Calculated properties

triclinic C<sub>20</sub>H<sub>14</sub>F<sub>4</sub>N<sub>4</sub>O<sub>2</sub> [P-1] by r2SCAN+rVV10 => nearest neighbours (H–N) 1.02 Å, nearest neighbours (C–H) 1.08 Å, nearest neighbours (C–O) 1.23 Å, nearest neighbours (C–N) 1.33 Å, nearest neighbours (C–F) 1.34 Å, nearest neighbours (C–C) 1.38 Å
rhombohedral GaCuPdCa [R3m] by r2SCAN => nearest neighbours (Pd–Ga) 2.51 Å, nearest neighbours (Cu–Ga) 2.53 Å, nearest neighbours (Ca–Cu) 2.86 Å
tetragonal La<sub>4</sub>GeBi<sub>2</sub> [I-42d] by r2SCAN+rVV10 => nearest neighbours (La–Ge) 3.05 Å, nearest neighbours (La–Bi) 3.26 Å
hexagonal Zn<sub>3</sub>Au<sub>2</sub>Gd [P6/mmm] by r2SCAN => nearest neighbours (Zn–Zn) 2.67 Å, nearest neighbours (Au–Zn) 2.69 Å, nearest neighbours (Gd–Au) 3.08 Å
monoclinic Dy<sub>2</sub>PrK<sub>3</sub>Te<sub>6</sub> [C2/m] by r2SCAN+rVV10 => nearest neighbours (Dy–Te) 3.10 Å, nearest neighbours (Pr–Te) 3.19 Å, nearest neighbours (K–Te) 3.43 Å
hexagonal RuHf<sub>6</sub>Si<sub>2</sub> [P-62m] by r2SCAN => nearest neighbours (Hf–Ru) 2.62 Å, nearest neighbours (Hf–Si) 2.84 Å
tetragonal CuCa<sub>2</sub>Sr [P4/mmm] by r2SCAN => nearest neighbours (Ca–Cu) 3.12 Å, nearest neighbours (Sr–Sr) 3.72 Å
tetragonal InRh<sub>5</sub>Fe<sub>4</sub> [P4/mmm] by r2SCAN => nearest neighbours (Fe–Rh) 2.55 Å, nearest neighbours (Rh–In) 2.83 Å
TlLaI [P-3m1] by r2SCAN+rVV10 => nearest neighbours (Tl–Tl) 2.94 Å, nearest neighbours (Tl–La) 3.18 Å, nearest neighbours (La–I) 3.33 Å
orthorhombic Zn<sub>3</sub>AgBa<sub>4</sub> [Pmm2] by r2SCAN => nearest neighbours (Zn–Zn) 2.60 Å, nearest neighbours (Ag–Zn) 2.68 Å, nearest neighbours (Ba–Zn) 3.37 Å, nearest neighbours (Ba–Ag) 3.48 Å
cubic trititanium aluminide [Pm-3n] by r2SCAN => nearest neighbours (Ti–Ti) 2.56 Å, nearest neighbours (Ti–Al) 2.86 Å
monoclinic Y<sub>3</sub>Fe<sub>4</sub>CmO<sub>12</sub> [Pm] by r2SCAN+U => nearest neighbours (Fe–O) 2.00 Å, nearest neighbours (Y–O) 2.24 Å, nearest neighbours (Cm–O) 2.31 Å
monoclinic Cu<sub>5</sub>RhNi<sub>2</sub> [C2/m] by r2SCAN => nearest neighbours (Cu–Cu) 2.49 Å, nearest neighbours (Ni–Cu) 2.49 Å, nearest neighbours (Ni–Rh) 2.53 Å
monoclinic Au<sub>2</sub>NiY<sub>8</sub> [C2/m] by r2SCAN => nearest neighbours (Y–Au) 2.86 Å, nearest neighbours (Y–Ni) 2.90 Å
orthorhombic MgBr<sub>2</sub>·H<sub>2</sub>O [Pnma] by r2SCAN+rVV10 => nearest neighbours (O–H) 0.97 Å, nearest neighbours (Mg–O) 2.00 Å, nearest neighbours (H–Br) 2.37 Å, nearest neighbours (Mg–Br) 2.65 Å
TlNpO3(TeO3) [P1] by r2SCAN => nearest neighbours (Np–O) 1.81 Å, nearest neighbours (Te–O) 1.88 Å, nearest neighbours (Tl–O) 2.63 Å
monoclinic Hg<sub>3</sub>Cs<sub>2</sub>Br<sub>8</sub> [Cm] by r2SCAN+rVV10 => nearest neighbours (Hg–Br) 2.50 Å, nearest neighbours (Cs–Br) 3.58 Å
Ba3AlF9 [Pnma] by r2SCAN => nearest neighbours (Al–F) 1.78 Å, nearest neighbours (Ba–F) 2.51 Å
KOsP [P4/nmm] by r2SCAN+rVV10 => nearest neighbours (Os–P) 2.34 Å, nearest neighbours (K–P) 3.30 Å
rhombohedral BaPoB<sub>2</sub>O<sub>6</sub> [R-3] by r2SCAN => nearest neighbours (B–O) 1.38 Å, nearest neighbours (Po–O) 2.24 Å, nearest neighbours (Ba–O) 2.72 Å
orthorhombic NbSc<sub>3</sub> [Pmm2] by r2SCAN => nearest neighbours (Sc–Nb) 3.05 Å, nearest neighbours (Sc–Sc) 3.10 Å
RbLi4NbO5 [P-1] by r2SCAN => nearest neighbours (Nb–O) 1.87 Å, nearest neighbours (Li–O) 1.89 Å, nearest neighbours (Rb–Li) 2.78 Å
orthorhombic GaPd<sub>2</sub>Y<sub>2</sub> [Immm] by r2SCAN => nearest neighbours (Pd–Ga) 2.63 Å, nearest neighbours (Y–Pd) 2.91 Å
MnInCrS4 [Imma] by r2SCAN => nearest neighbours (Mn–S) 2.40 Å, nearest neighbours (Cr–S) 2.42 Å, nearest neighbours (In–S) 2.59 Å